Formula	Case	Functional	Remark	net Bader charge of the ruthenium atom in the ground state [e]	Bader atomic charge q(Ru) in the core-hole final state, hole charge counted [e]
clean (0001) surface of ruthenium	surface Ru atom (bonded to H and 9 Ru, and to C of the adsorbate; 0.1 Å above the adsorbate-free surface's top heavy atom) beside the adsorbed product of the step OMe* → H2C=O* + H* (earlier: OMe is adsorbed alone), adsorbed at a surface density of 0.99 × 10¹⁴ per cm²	r²SCAN on r²SCAN+rVV10 geometries	the product may have lower forms	0.14	-0.18
bare RuAl(110)	surface Ru atom (bonded to H, 6 Al and 4 Ru, and to As of the adsorbate; 0.1 Å above the adsorbate-free surface's top heavy atom; one of 2 alike) beside reacted AsH3 (split into AsH (on Al and Ru) and 2 × H (on Ru)), coverage 1.00 per nm²	r²SCAN on r²SCAN+rVV10 geometries	other products may be lower	-1.46	-1.37